Formula & Symmetry & System & Theory & Result \\
\hline
L12 Ir3Ta & Pm-3m & - & HSE06 hybrid DFT & density of states within about 0.4 eV of the Fermi energy 0.224 states/eV per atom \\
Li9BiSb2 & Immm & (001) surface, 20.8 Å film & GGA-PBEsol & E_vac − E_VBM 3.79 eV \\